Task: estimate the r2SCAN result for interstitial Ag (Agᵢ) in wurtzite beryllium oxide.
Answer: distance from the Ag atom to its nearest neighbour, O (charge +3) 1.86 Å, distance from the Ag atom to its nearest neighbour, O (charge +2) 1.91 Å and distance from the Ag atom to its nearest neighbour, O (charge +1) 2.00 Å